Calculated properties

| Compound | Case | Theory | Remark | Result |
|---|---|---|---|---|
| a free-standing (111) film of 10 cation layers cut from monoclinic (P21/c) ZrO2 | bare | r²SCAN+rVV10 | not checked against measurements; the k-mesh can miss a band edge | ionization energy averaged over both surfaces 7.12 eV; electron affinity referenced to the mean vacuum level of the two surfaces 3.05 eV; calculated band gap (counting any surface states) 4.07 eV |
| substrate-free ultrathin film of anatase-type TiO2 (parent space group I41/amd, (112) orientation, 6 cation layers) | with 1 × (O replaced by 2 F) on each face per 29 Å² cell | HSE06 on r²SCAN+rVV10 geometries | this method missed its lab check; the k-mesh can miss a band edge | depth of the bulk valence band maximum below the average of the two surface vacuum levels 9.59 eV |
| a free-standing (001) film of 6 cation layers cut from polar orthorhombic (Pca21) HfO2 | polar axis c, in-plane lattice relaxed, with areas as cut, with 1 × (OH⁻ added on the positive face and H⁺ added on the negative face) per 26 Å² cell | one-shot HSE06 on r²SCAN+rVV10 orbitals and geometries | not checked against measurements; sensitive to the arrangement of H; the k-mesh can miss a band edge | ionisation energy E_I on the P+ side 7.27 eV; ionization potential of the negatively polarized surface 7.14 eV; χ (P⁺ surface) 2.09 eV; χ (P⁻ surface) 1.96 eV; calculated band gap (counting any surface states) 5.18 eV |
| a free-standing (100) film of 6 cation layers cut from antipolar orthorhombic (Pbca) Hf0.5Zr0.5O2 | indexed on a 10.0 × 5.2 × 5.1 Å cell, Hf and Zr in alternate planes, with 1 × (O replaced by NH) on each face per 27 Å² cell | r²SCAN+rVV10 | not checked against measurements; sensitive to the arrangement of H; the k-mesh can miss a band edge | ionization energy averaged over both surfaces 5.75 eV; electron affinity referenced to the mean vacuum level of the two surfaces 2.60 eV; calculated band gap (counting any surface states) 3.15 eV |